First-principles data

compound & symmetry & case & method & result \\
\hline
GeSi₃Ta₂ & Cm & - & r2SCAN+SOC & DOS near E_F (about ±0.2 eV) 0.254 states/eV per atom \\
AuLaPdY & F-43m & at the lattice parameters of LaYIrPd & SCAN & DOS near E_F (about ±0.2 eV) 0.658 states/eV per atom; average band velocity magnitude at E_F 5.289 10⁵ m/s \\
CoFeMoPb & F-43m & at the lattice parameters of CrFeCoPb & DFT-LDA & DOS near E_F (about ±0.2 eV) 1.272 states/eV per atom; average band velocity magnitude at E_F 1.699 10⁵ m/s; spin polarisation near the Fermi level 0.84 %; largest atomic spin magnetic moment 1.113 μ_B \\
NiSn & Pm-3m & - & LAK & DOS near E_F (about ±0.2 eV) 0.528 states/eV per atom; average band velocity magnitude at E_F 6.058 10⁵ m/s \\